Within HSE06 + one-dimensional multiphonon theory, As incorporated on the N sublattice (AsN) in beta-N4Si3 (P63/m, #176) (3-coordinate N site, mean N–Si bond length 1.74 Å, spin-only moments 1 μB (charge -1) and 0 μB (charge -2), charge -2 in a higher-lying local minimum) (remark: one charge is never the lowest (negative U); such values missed their lab check badly, and real capture can be far faster) is found to have a direct multiphonon electron capture cross-section at 300 K, charge state -1 of 4.6e-19 cm², a direct multiphonon electron capture cross-section at 150 K, charge state -1 of 1.2e-20 cm², a direct multiphonon electron capture cross-section at 450 K, charge state -1 of 3.1e-18 cm², a direct multiphonon electron capture coefficient at 300 K for the defect in charge state -1 of 6.3e-12 cm³/s and a thermal activation energy of σn near 300 K, electron capture at q = -1 of 0.13 eV.

Re incorporated on the Hf sublattice (ReHf) in monoclinic HfO2 (M_tot = 1 μ_B at q = +2, M_tot = 2 μ_B at q = +1) was studied in HSE06 + one-dimensional multiphonon theory (remark: the host also self-traps holes; from an extrapolated curve; such values missed their lab check badly, and real capture can be far faster), where its direct multiphonon hole capture cross-section at 300 K, charge state +1 equals 9.9e-21 cm², its direct multiphonon hole capture cross-section at 150 K, charge state +1 equals 5.4e-22 cm², its direct multiphonon hole capture cross-section at 450 K, charge state +1 equals 6.2e-20 cm², its nonradiative hole capture coefficient at 300 K, direct multiphonon emission, for a centre initially in charge state +1 equals 6.5e-14 cm³/s and its activation energy of the hole capture cross section near 300 K for charge state +1 equals 0.12 eV.

Within r2SCAN + one-dimensional multiphonon theory with HSE06 coupling, a silicon divacancy (VSi–VSi) in 4H-CSi (both on k sites of Si, spin moment 2 μB in charge state 0 and 3 μB in charge state -1) (remark: the same atoms are lower as another defect; the spin is unsure; may be a broken-symmetry spin state; from an extrapolated curve; other routes probably dominate; such values missed their lab check badly, and real capture can be far faster) is found to have a direct multiphonon hole capture cross-section at 300 K, charge state -1 of 3.8e-19 cm².

Substitutional Ag (AgGe) in Ge (M_tot = 1 μ_B at q = -2, M_tot = 0 μ_B at q = -3) was studied in HSE06 + one-dimensional multiphonon theory (remark: such values missed their lab check badly, and real capture can be far faster), where its direct multiphonon electron capture cross-section at 300 K, charge state -2 equals 4.7e-20 cm², its direct multiphonon electron capture cross-section at 150 K, charge state -2 equals 1.6e-20 cm², its direct multiphonon electron capture cross-section at 450 K, charge state -2 equals 6.7e-20 cm², its direct multiphonon electron capture coefficient at 300 K for the defect in charge state -2 equals 1.2e-12 cm³/s and its thermal activation energy of σn near 300 K, electron capture at q = -2 equals 0.03 eV.

Within HISS + one-dimensional multiphonon theory with HSE06 coupling, Cu incorporated on the Hf sublattice (CuHf) in monoclinic HfO4Zr (Pc, #7) (M_tot = 4 μ_B at q = +1, M_tot = 3 μ_B at q = 0) (remark: one charge is never the lowest (negative U); the same atoms are lower as another defect; the spin is unsure; a real capture probably passes through an excited state; the host also self-traps holes; such values missed their lab check badly, and real capture can be far faster) is found to have a direct multiphonon hole capture cross-section at 300 K, charge state 0 of 2.8e-15 cm².

The Si vacancy (VSi) in alpha-quartz O2Si (μ_tot(q = 0) = 0 μB, μ_tot(q = -1) = 1 μB, q = -1 in a metastable atomic configuration) was studied in HSE06 + one-dimensional multiphonon theory (remark: a lower electronic state was found; one charge is never the lowest (negative U); one vibration describes it poorly; from an extrapolated curve; such values missed their lab check badly, and real capture can be far faster), where its direct multiphonon electron capture cross-section at 300 K, charge state 0 equals 4.2e-15 cm², its direct multiphonon electron capture cross-section at 150 K, charge state 0 equals 4.3e-15 cm², its direct multiphonon electron capture cross-section at 450 K, charge state 0 equals 4.9e-15 cm², its direct multiphonon electron capture coefficient at 300 K for the defect in charge state 0 equals 7e-08 cm³/s and its thermal activation energy of σn near 300 K, electron capture at q = 0 equals 0.01 eV.

A gallium–oxygen divacancy (VGa–VO) in monoclinic GaInO4Zn (P2/m, #10) (ordered cations, at the O site with nearest neighbours 2 Ga + 2 Zn (d_avg = 1.99 Å), spin moment 2 μB in the +1 charge state and 1 μB in the 0 charge state) was studied in HSE06 + one-dimensional multiphonon theory (remark: one charge is never the lowest (negative U); the carrier changes its orbital on the way; near or past the s-wave limit, so it only shows fast capture; such values missed their lab check badly, and real capture can be far faster), where its direct multiphonon hole capture cross-section at 300 K, charge state 0 equals 2.5e-14 cm², its direct multiphonon hole capture cross-section at 150 K, charge state 0 equals 3.9e-14 cm², its direct multiphonon hole capture cross-section at 450 K, charge state 0 equals 1.8e-14 cm², its nonradiative hole capture coefficient at 300 K, direct multiphonon emission, for a centre initially in charge state 0 equals 2e-07 cm³/s and its activation energy of the hole capture cross section near 300 K for charge state 0 equals -0.02 eV.

Within DD-r2SCAN + one-dimensional multiphonon theory with HSE06 coupling, Mo incorporated on the Zr sublattice (MoZr) in monoclinic O2Zr (P21/c, #14) (M_tot = 0 μ_B at q = +2, M_tot = 1 μ_B at q = +1) (remark: the host also self-traps holes; other routes probably dominate; depends on where the coupling is taken; such values missed their lab check badly, and real capture can be far faster) is found to have a direct multiphonon hole capture cross-section at 300 K, charge state +1 of 1.4e-24 cm².

Interstitial W in diamond cubic Si (Fd-3m) (net spin 1 μB at charge +1 and 0 μB at charge 0) was studied in DD-r2SCAN + one-dimensional multiphonon theory with HSE06 coupling (remark: from an extrapolated curve; other routes probably dominate; such values missed their lab check badly, and real capture can be far faster), where its direct multiphonon hole capture cross-section at 300 K, charge state 0 equals 4.3e-17 cm².

Ga incorporated on the Al sublattice (GaAl) in alpha-Al2O3 (R-3c, #167) (M_tot = 1 μ_B at q = +1, M_tot = 0 μ_B at q = 0) was studied in HISS + one-dimensional multiphonon theory with HSE06 coupling (remark: such values missed their lab check badly, and real capture can be far faster), where its direct multiphonon hole capture cross-section at 300 K, charge state 0 equals 1.7e-16 cm².

N at an interstitial site (N_i) in monoclinic Ga2O3 (μ_tot(q = +2) = 1 μB, μ_tot(q = +1) = 2 μB, q = +2 in a metastable atomic configuration) was studied in HSE06 + one-dimensional multiphonon theory (remark: the host also self-traps holes; other routes probably dominate; the repulsion is overstated; such values missed their lab check badly, and real capture can be far faster), where its direct multiphonon hole capture cross-section at 300 K, charge state +1 equals 1.2e-20 cm², its direct multiphonon hole capture cross-section at 150 K, charge state +1 equals 4.5e-22 cm², its direct multiphonon hole capture cross-section at 450 K, charge state +1 equals 5e-20 cm², its nonradiative hole capture coefficient at 300 K, direct multiphonon emission, for a centre initially in charge state +1 equals 7e-14 cm³/s and its activation energy of the hole capture cross section near 300 K for charge state +1 equals 0.10 eV.

Within r2SCAN + one-dimensional multiphonon theory with HSE06 coupling, Si on N's site in wurtzite GaN (P63mc) (net spin 1 μB at charge +2 and 2 μB at charge +1, in a metastable form at charge +2) (remark: one charge is never the lowest (negative U); the same atoms are lower as another defect; the carrier changes its orbital on the way; other routes probably dominate; such values missed their lab check badly, and real capture can be far faster) is found to have a direct multiphonon hole capture cross-section at 300 K, charge state +1 of 7.7e-21 cm².